DFT results

At the DFT (r2SCAN) level, polar orthorhombic (Pca21) ZrO2 with Er on 6.25% of the cation sites and compensating vacancies on 1.56% of the O sites ((111) film at 0% biaxial strain, one quasi-random Zr30Er2O63 cell) (remark: not checked against measurements) shows a lattice constant a of 5.290 Å, a lattice constant b of 5.087 Å and a lattice constant c of 5.130 Å.
According to r2SCAN+rVV10, a wurtzite Al₀.₆₇Sc₀.₃₃N(0001) film sandwiched between two W(110) electrodes under short-circuit boundary conditions (single-domain ordered alloy film of 6 cation planes, less abundant cation in zigzag chains, atomically sharp contacts to bcc tungsten strained to the film) (remark: the same calculation in HSE06 missed its lab check; the film is so thin that its interfaces distort its middle) has an electron barrier (interface that the polarization points away from) of 0.89 eV, an electron barrier (interface that the polarization points toward) of 1.51 eV, a hole barrier (interface that the polarization points away from) of 2.42 eV and a hole barrier (interface that the polarization points toward) of 1.81 eV.
At the harmonic transition-state theory on RPBE//rev-vdW-DF2 level, the reaction MoO2(acac)2* + O* → MoO2(CH3C(O)CHC(CH2)O)(acac)* + OH* on Mo(111) (acac: acetylacetonate) shows a log10 of the forward rate constant in s⁻¹ (200 °C, per site at unit coverages) of 6.9, a log10 of the forward rate constant in s⁻¹ (300 °C, per site at unit coverages) of 7.9, a log10 of the forward rate constant in s⁻¹ (400 °C, per site at unit coverages) of 8.6 and a log10 of the backward rate constant in s⁻¹ (300 °C, per site at unit coverages) of 4.5.
According to HSE06-D3//r2SCAN+rVV10, O₃ on a fluorinated rutile SnO₂(110) slab with 4.7 terminal and 4.7 bridging F per square nanometre (molecular adsorption, coverage 0.78 nm⁻²) (remark: not checked against measurements; depends on the slab's thickness) has an adsorption energy (negative if bound) of -0.20 eV.
According to binary-encounter-Bethe (BEB) theory on Hartree-Fock orbitals with an ωB97M-V threshold, gaseous ClF3 (name: chlorine trifluoride) (remark: not checked against measurements) has an electron-impact ionization rate coefficient (Maxwellian electrons, kT = 2 eV) of 1.8e-17 m³/s, an electron-impact ionization rate coefficient (Maxwellian electrons, kT = 3 eV) of 2.5e-16 m³/s, an electron-impact ionization rate coefficient (Maxwellian electrons, kT = 5 eV) of 2.7e-15 m³/s and an electron-impact ionization rate coefficient (Maxwellian electrons, kT = 10 eV) of 2.2e-14 m³/s.
According to r2SCAN+rVV10, the reaction MoCl5 → MoCl4* + Cl* at a full inhibitor layer of dichlorodimethylsilane (bound by SiMe2Cl2 → SiC2H6* + 2 Cl*; 2.0 per nm²) on bare W(110) slab (supercell area of 1.48 nm²) (remark: not checked against measurements; an unconfirmed saddle; the inhibitors move aside, over an unknown barrier) has a transition-state energy (relative to the separated reactants) of -3.47 eV and a shift of the transition-state energy by the inhibitor (inhibited less uninhibited surface, each at its best site) of 3.29 eV.
According to ωB97M-V//ωB97X-D3(BJ), gaseous Ga(NH3) (name: amminegallium) has a change in the cation's energy on relaxing from the neutral's geometry of -0.04 eV.
According to B3LYP-D4/C-PCM, the second transition state in the aqueous cleavage of the Si-N bond of Si(NH2)3-NH2 (a cluster model of silicon nitride) by NH2OH (by its O) (3 further explicit waters, etchant at 1 mol/L, associative path; at this point: Si-N breaks) has a Si-N distance (bond to the leaving group) of 3.111 Å and a magnitude of the imaginary frequency of 52 cm-1.
At the HSE06 band edges on the r2SCAN+rVV10 line-up level, a shorted FeCAP made of (111)-oriented Pca21 Hf₀.₅Zr₀.₅O₂ and Ru(0001) electrodes (6 cation planes thick, ordered alloy, hcp Ru strained to fit the film, abrupt single-domain model, polarization counted from cubic fluorite, with Al in place of all the outermost cations and 1/2 O removed for each outermost cation at its top interface, polarized away from the top interface) (remark: this method missed its lab check) shows an electron barrier (interface that the polarization points away from) of 2.37 eV, an electron barrier (interface that the polarization points toward) of 2.41 eV, a hole barrier (interface that the polarization points away from) of 3.35 eV and a hole barrier (interface that the polarization points toward) of 3.31 eV.
According to RPBE on rescaled r2SCAN geometries, a freestanding (110) thin film (t = 1.81 nm) of MoSi₂ (#139) (slab of 8 atomic layers, ordered O adlayer (5.6 atoms/nm²) on the top surface, 300 K, transport along [1-1-1]) (remark: not checked against measurements) has a ballistic conductance per width (Fermi level shifted by -0.2 eV) of 5.22 G₀/nm, a ballistic conductance per width (Fermi level shifted by -0.1 eV) of 4.56 G₀/nm, a ballistic conductance per width (Fermi level shifted by +0.1 eV) of 6.55 G₀/nm and a ballistic conductance per width (Fermi level shifted by +0.2 eV) of 6.73 G₀/nm.
According to detailed balance with unit sticking on RPBE//rev-vdW-DF2, AlI adsorbed on Al-terminated θ-CuAl2(001) (remark: the same calculation in rev-vdW-DF2 missed its lab check on binding energies) has a log10 of the desorption rate constant in s⁻¹ (200 °C) of 0.7, a log10 of the desorption rate constant in s⁻¹ (300 °C) of 3.3 and a log10 of the desorption rate constant in s⁻¹ (400 °C) of 5.1.
According to PBEsol ΔSCF on HSE06 geometries, the mean line of the regular Al atoms inside the amorphous Al2O3 in a stack of Al₂O₃ on the As-terminated GaAs(001) surface (remark: one small model of the interface) has a core-level Al 2p binding energy (from the valence band maximum of GaAs, calibrated to one measured line) of 75.88 eV.
At the HSE06 on r2SCAN geometries level, a Ga atom (neighbours O at 1.90, 1.92, 1.93, 2.00, 2.00 and 2.21 Å; nearest metal Ga at 2.87 Å; 4.72 Å from the defect) at an O vacancy (charge +1; the missing O was bonded to 3 Ga; nearest metals Ga at 1.8 Å, Ga at 1.9 Å, Ga at 2.2 Å, Ga at 3.4 Å and Ga at 3.5 Å) in Ga₂O₃ (amorphous) (remark: a learned potential made the glass; this form is never the stable one in HSE06) shows a net s spin on the atom (in its PAW sphere) of 0.002 electrons, a net p spin on the atom (in its PAW sphere) of 0.002 electrons and a net d spin on the atom (in its PAW sphere) of 0.001 electrons.
According to DFT-LDA, Sn-doped polar orthorhombic HfO₂ (Pca2₁) with Sn on 6.25% of cation sites ((001) layer strained biaxially by +2%, random alloy modelled by a single Hf₃₀Sn₂O₆₄ SQS, no domain walls, long axis as 1 and polarization direction as 3, fluorite taken as the nonpolar reference) (remark: not checked against measurements) has an elastic constant C44 of 90 GPa, an elastic constant C55 of 77 GPa and an elastic constant C66 of 118 GPa.
According to r2SCAN with HSE06 band edges, Bi at the Ti position in rutile TiO₂ (remark: this method missed its lab check on levels) has a zero phonon line (electron capture at charge 0) of 1.78 eV, a relaxation energy (electron capture at charge 0) of 0.79 eV, a mean phonon energy (electron capture at charge 0) of 71 meV, a lower bound on the Huang Rhys factor (electron capture at charge 0) of 11.2, a classical barrier to nonradiative capture (electron capture at charge 0) of 0.31 eV and an emission width at 300 K (electron capture at charge 0) of 0.59 eV.
At the PBE0-D4//rev-vdW-DF2 level, solid Zn4(C4H10NO)3(OMe)(Me)4 (C4H10NO has SMILES CCN([O-])CC) (molecular crystal, space group R3, 1 formula unit per primitive cell) (remark: the same calculation in rev-vdW-DF2 missed its lab check on differences between like compounds; melting and decomposition are ignored; this method overstates metal-organics' vapor pressures, on average over tenfold) shows a log10 of the vapor pressure in Pa (25 °C) of -2.6, a log10 of the vapor pressure in Pa (150 °C) of 3.4, a log10 of the vapor pressure in Pa (200 °C) of 5.0, a log10 of the vapor pressure in Pa (250 °C) of 6.2 and a sublimation temperature at a vapor pressure of 1 Torr of 387 K.
According to DFT (r2SCAN), an O atom (bonded to 2 In, 1 Ga and 1 Zn; 3.87 Å from the defect) at an O vacancy (charge +2; the missing O was bonded to 1 In, 1 Ga and 2 Zn; nearest metals Zn at 2.2 Å, In at 2.5 Å, Ga at 2.7 Å, Zn at 3.0 Å and In at 3.5 Å) in a-InGaZnO₄ obtained at a quenching rate of 3 K ps⁻¹ (remark: not checked against measurements; a learned potential made the glass; includes a lasting rearrangement of the glass; without the cell's charged background, about 0.2 eV higher per unit of positive charge; with the core hole its sign may differ) has an initial-state O 1s binding-energy shift (relative to its element's mean in the defect-free film) of 0.40 eV and an initial-state O 1s binding-energy shift (relative to the same atom without the defect) of 0.09 eV.
At the DFT-LDA level, Ce-doped polar orthorhombic Hf₀.₅Zr₀.₅O₂ (Pca2₁) with Ce on 6.25% of cation sites ((001) film, +2% epitaxial strain, one Hf₁₅Zr₁₅Ce₂O₆₄ SQS supercell) (remark: not checked against measurements) shows a mean static permittivity (at fixed strain) of 26.2, a static permittivity normal to the film (at fixed strain) of 26.4, a mean optical permittivity of 5.51, a static permittivity along the long axis a (at fixed strain) of 22.7, a static permittivity along b (at fixed strain) of 29.6 and a static permittivity along the polar axis c (at fixed strain) of 26.4.
At the r2SCAN+rVV10 level, the etch step (*Si)SiI3 + HCl(g) → *SiH + SiI3Cl(g) (HCl breaking the last Si-Si back bond) on Si(111), with one H on each top Si atom (1.15 nm² cell) (remark: not checked against measurements) shows an adsorption energy before reaction (negative if bound) of -0.23 eV, a reaction energy (from the separated reactants to the separated products) of -0.46 eV, a reaction energy (from the separated reactants to the adsorbed products, before desorption) of -0.81 eV and a desorption energy of the gaseous product of 0.35 eV.
At the r2SCAN+rVV10 level, a surface O atom (bonded to 3 Zr, and to Zr of the adsorbate; 0.9 Å below the adsorbate-free surface's top heavy atom) beside the adsorbed product of the step O-Zr(C5H5)(NMe2)2* + O3 → O-Zr(NMe2)2(C5H5O3)* (earlier: ZrCp(NMe2)3 binds at O-H and loses NMe2 as HNMe2) on hydroxylated monoclinic ZrO2(-111), with 4.5 bridging OH per nm² (coverage 0.75 per nm²) (remark: the product may have lower forms) shows a shortest bond length O-Zr of 2.21 Å, a longest bond length O-Zr of 2.36 Å and a bond length O-Zr (to the adsorbate) of 2.17 Å.
According to DD-r2SCAN, a vacancy of N in beta-Si3N4 (P63/m) (on the N site with 3 Si neighbours at a mean 1.74 Å, net spin 0 μB at charge -1 and 1 μB at charge -2, in a metastable form at charge -2) has a transition level above valence band (-1/-2) of 5.61 eV and a transition level below conduction band (-1/-2) of 1.34 eV.
According to hybrid DFT (HSE06), a normal near-interfacial Si-Si bond (S added) in SiO₂-on-Si(001) model 3 (1.6 Å deep in Si, measured from interface 1) (remark: one site in one model) has a net spin moment (charge state 0) of 0.00 μB, a length of the S atom's shortest bond, to Si (charge state 0) of 2.118 Å and an intrinsic atomic orbital (IAO) charge of the S atom (charge state 0) of -0.45 e.
According to rev-vdW-DF2, hydrogen transfer from adsorbed SiH₂N(C(CH₃)(NCH₃))(CH₃) to the Cu(111) surface leaving adsorbed SiHN(C(CH₃)(NCH₃))(CH₃) has a Si-H distance in the transition state (breaking bond) of 2.21 Å, a magnitude of the transition state's imaginary frequency (rigid slab) of 594 cm-1, a net Bader charge on the adsorbate in the transition state of -0.03 e and a zero-point correction to the forward barrier of -0.10 eV.
According to r2SCAN on r2SCAN+rVV10 geometries, a Ge atom (in GeH3; bonded to 3 H, and to 3 Ru of the surface) of reacted GeH4 (split into GeH3 (on Ru) and H (on Ru)) on Ru(0001) surface with a 1/4 ML p(2×2) oxygen adlayer in hcp hollow sites (at a coverage of 0.99/nm²) (remark: other products may be lower) has a Bader charge of Ge (ground state) of 0.93 e, a Bader charge of Ge (with the core hole, counting its charge) of 0.74 e and an adsorbate's gain of Bader electrons with the core hole (which overstates the charge transfer) of 0.91.
According to ωB97M-V//ωB97X-D3(BJ), gaseous SeBr2 (name: selenium dibromide) has a Se 4p share of the orbital emptied by vertical ionization of 66 %, a Br 4p share of the orbital emptied by vertical ionization of 34 % and a root-mean-square radius of the orbital emptied by vertical ionization of 1.9 Å.
At the ωB97X-D3(BJ) level, the gas-phase ligand-exchange reaction AlH(CH₃)₂ + Si₂H₆ → AlH₂(CH₃) + CH₃SiH₂SiH₃ shows a Al-C distance (reacting bond in the first reactant) of 1.95 Å, a Al-C Mayer bond order (reacting bond in the first reactant) of 1.06, a Hirshfeld charge on the Al in the first reactant of 0.55 e, a Si-H distance (reacting bond in the second reactant) of 1.49 Å, a Si-H Mayer bond order (reacting bond in the second reactant) of 0.95 and a Hirshfeld charge on the Si at the reaction site in the second reactant of 0.2 e.
At the r2SCAN on HSE06 geometries level, N at the O position adjacent to B at the Si position in low quartz (SiO₂) (charge 0, spin 1, about C1 symmetry, nucleus: B with 3 O at 1.42 to 1.43 Å and 1 N at 1.63 Å, part of the defect, 1.63 Å from the atom with the most spin) (remark: the ground state is unsure; HSE06, which gave the structure, may spread the hole too far; in a test radical the isotropic part was over 25% off the all-electron value) shows an isotropic ¹¹B hyperfine coupling a of -14.6 MHz and an axial ¹¹B hyperfine coupling b (A∥ = a + 2b) of 2.26 MHz.
At the RPBE ΔSCF on r2SCAN+rVV10 geometries level, a C atom (bonded to 3 H and C; one of 2 alike) of intact adsorbed Ru(EtCp)2 on Rh(111) (clean surface) (at a coverage of 1.01/nm²) (remark: not checked against measurements; partly dissociated, with a bond stretched by over 18%) shows a core-level C 1s binding-energy shift (relative to C bonded to 3 H and C in gaseous Ru(EtCp)2, after adding the adsorbate-free surface's work function) of -0.91 eV.
At the r2SCAN + T-matrix and Boltzmann transport level, a Zn interstitial defect in diamond-cubic Ge (#227) (neutral defects at 1e20 cm⁻³) (remark: this method missed its lab check; sensitive to a small gap between the defect's levels) shows a reduction of the lattice thermal conductivity at 300 K of 40 % and an added thermal resistivity at 300 K of 11 m K/kW.
According to B3LYP-D4/C-PCM, INT2 for Si–O cleavage by HCl in the SiO₂ cluster model SiF₃-OSi(OH)₃ in aqueous solution (3 further explicit waters, etchant at 1 mol/L, its parts already together, associative path; at this point: adduct) has a Si-O distance (bond to the leaving group) of 1.904 Å, a Si-Cl distance (new bond) of 2.252 Å and an angle between the new bond and the bond to the leaving group of 89 degrees.
At the RPBE//rev-vdW-DF2 level, an adlayer of NiCp on Al/Ni-terminated NiAl(110) (A = 1.64 nm²) (remark: not checked against measurements) shows a mean formation energy per adsorbate (4.3 per nm², against Ni(s), CH4(g) and H2(g)) of 7.19 eV.
According to rev-vdW-DF2, an ordered monolayer of the phosphonic acid C11H25O4P (R-PO(OH)2 → RPO3H* + H*, R = 11-hydroxyundecyl, H* on a surface anion) on bare α-Al2O3(0001) (3.41 molecules per nm², 2 per cell) (remark: this kind of calculation missed its lab check; protons moved, so the layer isn't quite the equation's product; includes a rearrangement of the surface) has a monolayer thickness (from the uncoated surface's top atom to the molecules', not counting H) of 12.6 Å.